First-principles data

LDA predicts that V_Zn× (site 2 of 2) in MgZn₂Te₃ in P4̄m2 (24-atom cell, from the pure elements) (remark: doubtful: it includes the strain energy of another functional's geometry) has a defect formation energy of 2.45 eV.
RPBE predicts that Ta in Im3̄m has a density of states within about 0.4 eV of the Fermi level of 1.333 states/eV per atom.
r2SCAN predicts that Li8S3O in Pm-3m has a volume of 13.4 Å³ per atom.
HSE06 predicts that a two-dimensional (2D) nanosheet of TiPt₂TeSSe₄ has an ionization potential of 5.21 eV.
LDA gives FeCu₄Al₅ (101) in P4/mmm (8.6 Å film) (remark: doubtful) a density of states within about 0.2 eV of the Fermi level of 0.430 states/eV per atom.
PBE predicts that a (100) film of AgCuAl (about 8 Å thick, with Ir for the outermost Ag) has a density of states within about 0.2 eV of the Fermi level of 0.423 states/eV per atom.
PBE predicts that GaBSb₂ (112̄0) in R3m (6.1 Å film) has an ionization potential of 4.03 eV.
HSE06 gives chalcopyrite CuInSe₂ (110) in I4̄2d (8.3 Å film) an electron affinity of 4.22 eV. In experiments on CuInSe2 (I-42d), the electron affinity is 4.58 eV.
PBEsol predicts that wurtzite ZnSe (101̄0) in P6₃mc (13.8 Å film) has a theoretical smallest direct gap of 1.592 eV. As measured, bulk ZnSe (wurtzite, P63mc) has a band gap of 2.8 eV.
PBEsol gives InGaNAs in P3m1 a density of states within about 0.2 eV of the Fermi level of 0.109 states/eV per atom.
PBE predicts that NaNbSeS in P6̄m2 has a theoretical smallest direct gap of 0.911 eV.
PBE predicts that V_Hf× in HfSnO₄ in P4̄2₁m (48-atom cell) has a net spin moment of the cell of 3.922 μB and a largest spin moment on one atom of 0.447 μB.
LDA predicts that Cu₃VSe₂S₂ in Cmm2 has an energy of mixing from Cu3VS4 and Cu3VSe4 in the P-43m structure of -3.616 meV/atom.
SevenNet-0 (machine-learned potential) gives a neutral Cu interstitial in wurtzite BP in P63mc (36-atom cell, B-rich) a defect formation energy of 2.66 eV.
LDA predicts that V_Cu× in γ-TiCu in P4/nmm (32-atom cell, Ti-rich) (remark: doubtful: it includes the strain energy of another functional's geometry) has a defect formation energy of 1.42 eV.
PBEsol gives Au substituting for Mg in spinel MgRh2O4 in Fd-3m (1 in 8) (remark: doubtful: the moment doesn't fit the electron count, so bands are partly filled on this k-mesh) a theoretical widest gap near the Fermi level of 0.452 eV and a theoretical gap between filled and empty levels of 0.000 eV.
LDA gives a film, in (001) orientation, of Ag (about 8 Å thick, with Pd for the outermost Ag) (remark: doubtful) a density of states within about 0.2 eV of the Fermi level of 0.513 states/eV per atom.
PBE gives a film, in (001) orientation, of Au (about 10 Å thick, with Cu for the outermost Au) a density of states within about 0.2 eV of the Fermi level of 0.313 states/eV per atom.
PET-OMAD-S (machine-learned potential) gives ordered Cd₀.₅Zn₀.₅S (112̄0) in P3m1 (7.9 Å film) a surface energy of 0.35 J/m².
PBE gives ordered Sn₀.₂Si₀.₃Ge₀.₅ in P3m1 a theoretical band gap of 0.00 eV.
PBEsol predicts that Zn_Al (site 4 of 4) in TiTaAl₄ in Amm2 (1 in 24) has a lattice constant a of 3.977 Å, a lattice constant b of 3.892 Å, a lattice constant c of 12.12 Å, a mean distance from the doped site to its 12 nearest neighbours of 2.818 Å and a change in volume per atom of -0.283 %.
PET-OMat-S (machine-learned potential) gives FeCoNi2 in Pmmm (remark: without LO-TO splitting) a top optical phonon of 272 cm⁻¹.
r2SCAN predicts that Pd₄Ni₂Si₃ in Amm2 has a volume of 13.0 Å³ per atom.
MS2 predicts that wurtzite AlN (101̄0) in P6₃mc (10.9 Å film) has a theoretical smallest direct gap of 2.931 eV. As measured, bulk AlN (2H, P63mc) has a band gap of 6.2 eV (direct).
PBE+D3(BJ) gives BiSbSeTe₂ in R3m a shear modulus (Hill average) of 25.37 GPa, a Young's modulus (Hill average) of 63.08 GPa, an elastic constant C11 of 84.20 GPa, an elastic constant C12 of 21.15 GPa, an elastic constant C13 of 28.32 GPa and an elastic constant C33 of 51.52 GPa.
PBEsol predicts that Agᵢ× in CoAgSi₄ in R3̄m (24-atom cell) has a largest shift of a host atom of 1.224 Å.
PBEsol gives C_N (next to 2 Al and 4 Ga) in Al₂GaN₃ in I4/mmm (1 in 15) a substitution energy of 3.91 eV.
LDA predicts that ordered Sn₀.₅Ge₀.₅ (112̄0) in P3m1 (8.6 Å film, hydrogen-capped) has an ionization potential of 4.60 eV.
PBEsol gives the (010) surface of Bi4S3Te3 in Cm (6.3 Å film) (remark: doubtful: the cell's symmetry or starting geometry may have kept it from a lower structure) an ionization potential of 5.00 eV.
MACE-MPA-0 (machine-learned potential) predicts that V_Cl× in CaFCl in P4/nmm (under +0.75% of biaxial strain in the (001) plane, 24-atom cell, from the pure elements) has a defect formation energy of 3.43 eV.
PBE+D3 predicts that ordered Ga₀.₃₇₅Al₀.₆₂₅Sb in Cm has a theoretical band gap of 0.50 eV.
PET-OMat-S (machine-learned potential) predicts that In₅GaP₆ in P3m1 has an energy of formation of -0.25 eV per atom.